Task: estimate the r2SCAN+rVV10 with HSE06 band edges result for the fluorite ThO$_{2}$(110)/hexagonal Si$_{3}$N$_{4}$(10-10) heterointerface, lattice match 2.
Answer: valence band offset (film relative to the substrate) -2.43 eV and conduction band offset (film relative to the substrate) -2.19 eV

Task: estimate the r2SCAN+rVV10 with HSE06 band edges result for the orthorhombic Ca$_{2}$SnO$_{4}$(010)/cubic Si(111) heterointerface.
Answer: valence band offset (film relative to the substrate) -2.63 eV and conduction band offset (film relative to the substrate) 0.725 eV

Q: What does r2SCAN+rVV10 with HSE06 band edges give for the cubic SrF$_{2}$(110)/cuprite Cu$_{2}$O(110) heterointerface?
A: The valence band offset (film relative to the substrate) is -5.17 eV and the conduction band offset (film relative to the substrate) is 1.95 eV.

Task: estimate the r2SCAN+rVV10 with HSE06 band edges result for the orthorhombic BaBr$_{2}$(100)/rhombohedral Al$_{2}$O$_{3}$(01-12) heterointerface, lattice match 3.
Answer: valence band offset (film relative to the substrate) 0.918 eV and conduction band offset (film relative to the substrate) -2.09 eV

Task: estimate the r2SCAN+rVV10 with HSE06 band edges result for Pm-3m Na3OCl(110) on Ia-3 Y2O3(110).
Answer: valence band offset (film relative to the substrate) 0.202 eV and conduction band offset (film relative to the substrate) -1.82 eV

Task: estimate the r2SCAN+rVV10 with HSE06 band edges result for the trigonal SrMg$_{2}$Bi$_{2}$(10-11)/orthorhombic Ag$_{2}$GeS$_{3}$(100) heterointerface.
Answer: valence band offset (film relative to the substrate) 1.64 eV and conduction band offset (film relative to the substrate) 0.584 eV

Task: estimate the r2SCAN+rVV10 with HSE06 band edges result for the monoclinic HgCdO$_{2}$(100)/orthorhombic SrGd$_{2}$O$_{4}$(001) heterointerface (remark: 4f levels left out).
Answer: valence band offset (film relative to the substrate) -0.0495 eV and conduction band offset (film relative to the substrate) -3.29 eV

Task: estimate the r2SCAN+rVV10 with HSE06 band edges result for the orthorhombic Ca$_{3}$AsN(001)/tetragonal SnO$_{2}$(110) heterointerface, lattice match 2.
Answer: valence band offset (film relative to the substrate) 3.16 eV and conduction band offset (film relative to the substrate) 1.93 eV

In experiments on the interface of CaF2 with CdF2, the conduction band offset is 2.9 eV (CaF2's edge is the higher, film, on Si(111), XPS).
Q: What does r2SCAN+rVV10 with HSE06 band edges give for the cubic CdF$_{2}$(110)/fluorite CaF$_{2}$(110) heterointerface, lattice match 2?
A: The valence band offset (film relative to the substrate) is 0.300 eV and the conduction band offset (film relative to the substrate) is -3.97 eV.

Task: estimate the r2SCAN+rVV10 with HSE06 band edges result for I4/mmm Rb2HgO2(001) on Fm-3m CaS(100), fit 2.
Answer: valence band offset (film relative to the substrate) 0.304 eV and conduction band offset (film relative to the substrate) 0.302 eV

Task: estimate the r2SCAN+rVV10 with HSE06 band edges result for R-3m RbLuSe2(10-14) on Cmc21 Zn2PN3(100).
Answer: valence band offset (film relative to the substrate) 0.650 eV and conduction band offset (film relative to the substrate) -0.907 eV

Q: What does r2SCAN+rVV10 with HSE06 band edges give for the hexagonal MoSe$_{2}$(0001)/tetragonal LaOBr(001) heterointerface?
A: The valence band offset (film relative to the substrate) is 2.26 eV and the conduction band offset (film relative to the substrate) is -1.37 eV.